First-principles data

formula, symmetry, system, theory, paramagnetic DMFT band gap [eV], largest long-lived local moment along one axis in paramagnetic DMFT [Bohr magnetons], maximum instantaneous local moment along a single axis (DMFT) [Bohr magnetons]
Cr5AlC4, P63/mmc, "double counting: fixed, bands: r2scan, kelvin: 600", "r2SCAN+DMFT at 600 K with a fixed double counting, paramagnetic", 0.0, 0.74, 2.05